Calculated properties

According to ωB97X-D3(BJ), the gas-phase formation of Ru(NH₂NH)Cl(CO)₃ and HCl from RuCl₂(CO)₃ and N₂H₄ by protonolysis has a Ru-Cl distance (reacting bond in the first reactant) of 2.31 Å, a Ru-Cl Mayer bond order (reacting bond in the first reactant) of 0.95, a Hirshfeld charge on the Ru in the first reactant of 0.39 e, a H-N distance (reacting bond in the second reactant) of 1.02 Å and a H-N Mayer bond order (reacting bond in the second reactant) of 0.99.